DFT results

Calculations on the surface reaction CH₂C(CH)CH₂* + O* ⟶ CH₂C(C)CH₂* + OH* on the Ru(0001) slab with rev-vdW-DF2 (remark: not checked against measurements) yield a reaction energy with each species adsorbed separately of 0.40 eV.
Calculations on the reaction MoO(OH)Br2* → MoO2Br2* + H* on Mo(110) with RPBE//rev-vdW-DF2 (remark: this method puts whole depositions too far uphill) yield a reaction energy with each species adsorbed separately of -1.04 eV.